Simulation summary

LaH$_2$I (space group R-3m, #166)
functional: rVV10
lowest optical phonon frequency at Γ (imaginary shown as negative): 36.60 cm⁻¹

Zr$_2$CrZn (space group P4/mmm, #123)
functional: PET-OMat-S (machine-learned potential)
lowest optical phonon frequency at Γ (imaginary shown as negative): 99.35 cm⁻¹

Hf$_4$CoAg (space group P4/mmm, #123)
functional: PBEsol
lowest optical phonon frequency at Γ (imaginary shown as negative): 51.91 cm⁻¹

Cu$_8$Si (space group I4/mmm, #139)
functional: PBEsol
lowest optical phonon frequency at Γ (imaginary shown as negative): 134.3 cm⁻¹

Cu5GaAl2 (space group I4/mmm)
functional: PET-OMAD-S (machine-learned potential)
lowest optical phonon frequency at Γ (imaginary shown as negative): -33.36 cm⁻¹

ZrAgZn2 (space group Fm-3m)
functional: PBEsol
lowest optical phonon frequency at Γ (imaginary shown as negative): 128.1 cm⁻¹

PtCu$_6$ (space group R-3m, #166)
functional: MEAM (force field)
lowest optical phonon frequency at Γ (imaginary shown as negative): 119.8 cm⁻¹

Mn$_2$Rh$_3$Ge (space group P-3m1, #164)
functional: PBEsol
lowest optical phonon frequency at Γ (imaginary shown as negative): 147.0 cm⁻¹

Ca$_3$Pt$_4$Si$_2$ (space group C2/m, #12)
functional: PBEsol
lowest optical phonon frequency at Γ (imaginary shown as negative): 52.26 cm⁻¹

CoNi$_5$ (space group P-6m2, #187)
functional: r2SCAN
lowest optical phonon frequency at Γ (imaginary shown as negative): 68.63 cm⁻¹

Ba$_2$SnTe$_3$ (space group C2/c, #15)
functional: PET-OMAD-S (machine-learned potential)
lowest optical phonon frequency at Γ (imaginary shown as negative): 29.38 cm⁻¹

CdZn$_4$Te$_5$ (space group Cm, #8)
functional: SevenNet-l3i5 (machine-learned potential)
lowest optical phonon frequency at Γ (imaginary shown as negative): 35.24 cm⁻¹

Zr$_2$TiNi (space group P4mm, #99)
functional: EAM (force field)
remark: doubtful: it relaxed to a cell whose proportions differ from the given one's by over 8%
lowest optical phonon frequency at Γ (imaginary shown as negative): 123.4 cm⁻¹

Cu4ZnAl (space group C2/m)
functional: MACE-MPA-0 (machine-learned potential)
lowest optical phonon frequency at Γ (imaginary shown as negative): 113.4 cm⁻¹

Au$_2$Cu$_3$InSn$_6$ (space group P-3m1, #164)
functional: PBEsol
lowest optical phonon frequency at Γ (imaginary shown as negative): 34.25 cm⁻¹

TaRu3Al2 (space group P4/mmm)
functional: PET-MAD-S 1.6 (machine-learned potential)
lowest optical phonon frequency at Γ (imaginary shown as negative): 100.4 cm⁻¹

Ti5WRu6 (space group Immm)
functional: PET-OMat-S (machine-learned potential)
lowest optical phonon frequency at Γ (imaginary shown as negative): 112.0 cm⁻¹

In$_4$HgTe$_3$ (space group P2/c, #13)
functional: PBEsol
lowest optical phonon frequency at Γ (imaginary shown as negative): 23.99 cm⁻¹

Ti$_6$Ta$_2$Mo (space group P-3, #147)
functional: PBEsol
lowest optical phonon frequency at Γ (imaginary shown as negative): 34.90 cm⁻¹

ScHf$_2$Rh$_4$Zn (space group R-3m, #166)
functional: MACE-MPA-0 (machine-learned potential)
lowest optical phonon frequency at Γ (imaginary shown as negative): 73.99 cm⁻¹

Sc$_2$Se$_3$ (space group P2$_1$/m, #11)
functional: PET-OMat-S (machine-learned potential)
lowest optical phonon frequency at Γ (imaginary shown as negative): 57.60 cm⁻¹

Li$_2$PbF$_6$ (space group P-31m, #162)
functional: PBEsol
lowest optical phonon frequency at Γ (imaginary shown as negative): 130.4 cm⁻¹

Rh$_8$Pd (space group I4/mmm, #139)
functional: PET-OMat-S (machine-learned potential)
lowest optical phonon frequency at Γ (imaginary shown as negative): 132.1 cm⁻¹

Mn$_3$Co$_7$ (space group P4/mmm, #123)
functional: PBEsol
remark: not the ground state; doubtful
lowest optical phonon frequency at Γ (imaginary shown as negative): 86.34 cm⁻¹